As measured, unstrained TiO2 (anatase, I41/amd) has a hole mass of 0.8 m_e.
Task: estimate the PBE result for TiO₂ (titania) in P4₂/nmc, no. 137 (at the lattice parameters of HfO₂).
Answer: orientationally averaged effective hole mass (harmonic average) 1.372 mₑ

Q: What does PBE give for PtPd₂NiSi₄ in Pm, no. 6 (biaxially strained by -2.4% in the (001) plane)?
A: The longest Si bond length in the first coordination shell is 2.800 Å and the ε_zz (z normal to the (001) plane) is 2.518 %.

Q: What does PBE give for Co₂MoVSb₄ in P-6m2, no. 187?
A: The mean density of states in a window of roughly ±0.2 eV centred on E_F is 0.675 states/eV per atom.

Measurements on unstrained Ta2O5 (phase not stated) find a band gap of 4.0 eV (approximate).
Task: estimate the HSEsol result for Ta2O5 in Pmm2 (-2.4% uniaxial strain along [010]).
Answer: theoretical band-gap energy 3.6 eV

Q: What does PBEsol give for ordered Cd₀.₅Zn₀.₅Te in R3m, no. 160?
A: The G_Hill is 18.32 GPa, the Young's modulus E in the Hill approximation is 48.47 GPa, the ΔE (vs. P3m1 phase) is -4.63 meV atom⁻¹, the Poisson's ratio from the Hill-averaged bulk and shear moduli is 0.323 and the polycrystalline longitudinal elastic wave velocity v_l is 3.461 km s⁻¹.

Task: estimate the PBEsol result for AgCuI₂ in P3m1, no. 156.
Answer: enthalpy of formation -0.3 eV per atom

Task: estimate the r2SCAN+rVV10 result for ZrMoS4 in P-6m2 (remark: doubtful: it includes the strain energy of another functional's geometry).
Answer: enthalpy of formation -1.2 eV per atom

Q: What does PET-OMat-S (machine-learned potential) give for GdCo₂SnGe in I4mm, no. 107 (remark: without LO-TO splitting)?
A: The top zone-centre optical mode is 283 1/cm.

Q: What does PET-OMAD-S+D3(BJ) (machine-learned potential) give for In2Al2S5O in C2 (-1% uniaxial strain along [100])?
A: The strain-induced change in total energy is 0.578 meV atom⁻¹ and the tension-positive uniaxial stress is -1.060 GPa.

Task: estimate the PET-OMat-S (machine-learned potential) result for BiSb (bismuth antimonide) in P4/mmm, no. 123 (remark: without LO-TO splitting).
Answer: top zone-centre optical mode 64 1/cm

Q: What does LDA give for Fe₂RhCoAl₄ in P4/mmm, no. 123 (remark: doubtful)?
A: The mean density of states in a window of roughly ±0.2 eV centred on E_F is 0.721 states/eV per atom.

Task: estimate the r2SCAN+D3(BJ) result for BiSbSeTe₂ in C2/m, no. 12 (biaxially strained by -0.8% in the (100) plane).
Answer: mean atomic volume 32 Å³/atom